According to DFT (PBEsol), the (001) surface of NiSb2 in Pa-3 (9.3 Å film) has a density of electronic states g(E) within roughly 0.2 eV on either side of the Fermi level of 0.463 states/eV per atom.

At the r2SCAN meta-GGA level, the (010) surface of CrAs2 in Cmc21 (22.7 Å film) shows a mean distance to the closest neighbouring atom of 2.439 Å, a geometric slab thickness excluding atomic radii of 21.89 Å and a closest atom–atom distance of 2.403 Å.

At the PET-OMat-S+D3(BJ) (machine-learned potential) level, a neutral Rb vacancy in Rb2Se5 in C2/m (28-atom cell, Se-rich) shows a defect formation enthalpy ΔHf of 0.52 eV.

According to DFT (PBEsol), orthorhombic Cu8Ti7W in Amm2 has a density of electronic states g(E) within roughly 0.4 eV on either side of the Fermi level of 0.643 states/eV per atom.